crystal	symmetry	case	functional	remark	surface energy [J/m2]
(10-13)-oriented Fe9Nb2Zr surface	P3m1, No. 156	-	r2SCAN	-	2.5
Rb2HgSe2	Ibam	(010) surface	r2SCAN+rVV10	-	0.2
Hf2CAs	P63/mmc	(10-10) surface	r2SCAN	-	1.5
(110)-oriented Al2Ta3C surface	P4_132, No. 213	-	r2SCAN	-	2.5
(100)-oriented Au3Pt2Ce surface	Imm2, No. 44	-	r2SCAN	-	1.3
TiNb2B4	Immm	(001) surface	PBEsol	-	3.5
(211)-oriented In7Ag16SbB8S32 surface	I-4, No. 82	-	r2SCAN	-	0.4
K3Ca2Cl7	I4/mmm	(110) surface	r2SCAN+rVV10	perhaps lowered by a distortion	0.3
K2BaSnTe4	I-42m	(100) surface	r2SCAN+rVV10	-	0.3
(201)-oriented Ta3YC4 surface	Cmmm, No. 65	-	r2SCAN	-	1.4
(011)-oriented V2BaO6 surface	C222, No. 21	-	r2SCAN	may be polar	0.6
(011)-oriented Mg16NS15 surface	Fmm2, No. 42	-	r2SCAN	may be polar	0.8
(20-21)-oriented SnZnTi6 surface	P-6m2, No. 187	-	PBEsol	-	1.9
VFe2Be	Fm-3m	(210) surface	r2SCAN	-	2.5
(010)-oriented perovskite NbCaO3 surface	-	-	r2SCAN+rVV10	-	1.5
(101)-oriented L10 NiFe surface	P4/mmm, No. 123	-	r2SCAN	-	2.3
(111)-oriented double perovskite WMgBa2O6 surface	Fm-3m, No. 225	-	r2SCAN	-	1.2
(312)-oriented AlPd5P surface	P4/mmm, No. 123	-	r2SCAN	-	1.6
ErSiO	R-3m	(01-15) surface	r2SCAN	-	1.2
Y2Cu2Ag	Cmmm	(041) surface	r2SCAN	-	1.1
(031)-oriented AlAu5Cu2 surface	Pbam, No. 55	-	r2SCAN	-	1.1
LaAgF4	P4/mmm	(001) surface	r2SCAN	-	0.5
(012)-oriented W2Si surface	Fddd, No. 70	-	r2SCAN	-	2.8
Nb6OsPt	Pm-3	(211) surface	r2SCAN	-	2.8
Ag2MgO4	I41/amd	(001) surface	r2SCAN+U+rVV10	may be polar	0.9
Ba2Rh2Sn	C2/c	(20-1) surface	r2SCAN	-	0.6
(110)-oriented Sn16PbCd7Be8P32 surface	P-4, No. 81	-	r2SCAN	-	0.7
(001)-oriented MoGaO3 surface	P2_1/m, No. 11	-	r2SCAN+U+rVV10	-	0.6
(310)-oriented Ir2Mn surface	Cm, No. 8	-	r2SCAN	-	2.5
(100)-oriented rutile GeO2 surface	-	-	r2SCAN	-	1.2
Ag16Cu8RhP7Se32	P1	(100) surface	r2SCAN	perhaps lowered by a distortion	0.3
(01-1)-oriented Ag16Ge7RuO24 surface	P1, No. 1	-	r2SCAN	-	0.7